the bond-breaking step that turns adsorbed SiClCH3 into adsorbed SiCH3 plus chlorine adatom on Si/Ti-terminated Ti5Si3(0001) was studied in rev-vdW-DF2 (remark: this method missed its lab check; the program warned about an electronic state; the barrier may be too low, as DFT didn't follow the whole path; the saddle is mainly another motion than the bond's breaking), where its activation barrier from the adsorbed reactant equals 0.23 eV. thermal ALD of NiSi2 on Si-terminated NiSi2(111) using Ni(Me-amd)2 followed by Si2H6 (doses: 10 Pa for 2 s then 100 Pa for 10 s, with 5 s purges, Me-amd: N,N'-dimethylacetamidinate) was studied in a mean-field microkinetic model on r2SCAN+rVV10//rev-vdW-DF2 (worse than guessing on published processes) (remark: this model missed its lab check; growth from the precursor alone may be false; the precursor already loosens a ligand as it lands; the model has no sink for the precursor's carbon, so any that stays limits growth; saturation is unsure, as dense layers rebuild the surface), where its lowest temperature of the ALD window (scanned from 50 to 400 °C) equals 175 °C.